First-principles data

* Ti2S (P6_3/mmc): r²SCAN (remark: without LO-TO splitting) top zone-centre optical mode 358 cm-1
* PdSr3Ba (Pm-3m): AM05 computed band gap 0.00 eV
* AlZn2KO4 (I-42m): PBEsol m_e* 0.28 m0
* Y6Hg2AlIn3 (I4mm): PBEsol elastic stiffness constant C33 82.57 GPa, elastic stiffness constant C44 51.01 GPa, polycrystalline Poisson's ratio ν (Hill average) 0.314, isotropic aggregate V_P 3.838 km/s, transverse wave speed c_T in a polycrystalline solid 1.998 km/s, θ_D^el 228.2 K
* Ga2Al (C2/m): HSE06 near-Fermi-level density of states (DOS, window half-width ≈ 0.2 eV) 0.306 states/eV per atom, ⟨v_F⟩ 13.94 10⁵ m/s
* AlCu2La (P6_3/mmc): HSE06 ΔE_f -0.35 eV atom⁻¹
* Pd5ScS (P4/mmm): SevenNet-l3i5 (machine-learned potential) (remark: without LO-TO splitting) top zone-centre optical mode 238 cm-1
* HfZrMg10 (C2/m): r2SCAN+rVV10 ΔE_f 0.08 eV atom⁻¹
* FeB-type TiSi (Pnma): TM near-Fermi-level density of states (DOS, window half-width ≈ 0.2 eV) 0.289 states/eV per atom
* Pt6VTa (Cmmm): HSE12s magnetic moment per atom 0.24 μB/atom
* CuNiSb2 (P-3m1), +2% (11-20) biaxial strain: CHGNet 0.3.0 (machine-learned potential) energy relative to the unstrained structure 3.093 meV atom⁻¹, average of the two in-plane principal stresses (tension taken as positive) 1.321 GPa
* BeMgGe2As4 (I-4): PBEsol frequency of the lowest Γ-point optical mode (negative values denote imaginary frequencies) 74.09 cm-1
* YSc2Cu3O6 (C2/m): revTPSS (remark: doubtful: it includes the strain energy of another functional's geometry) formation energy referenced to the R-3m phases of ScCuO2 and YCuO2 10.32 meV atom⁻¹
* Cs2H2STe (Pm): HSE06 unit-cell parameter a 5.148 Å, cell parameter along the b axis 5.737 Å, c 7.736 Å, D_calc 3.169 g/cm³, mean distance to the closest neighbouring atom 2.151 Å, mean Te NN distance 1.662 Å
* ScY2P (R-3m): PBEsol elastic stiffness constant C13 26.69 GPa, elastic stiffness constant C33 80.20 GPa, elastic stiffness constant C44 22.51 GPa, unscreened plasma energy averaged over polarisation directions 2.630 eV, unscreened plasma energy in the basal plane 2.620 eV, Drude plasma frequency for light polarized along c 2.648 eV
* Sn2TiTe6 (R-3): optB88-vdW frequency of the lowest Γ-point optical mode (negative values denote imaginary frequencies) 41.58 cm-1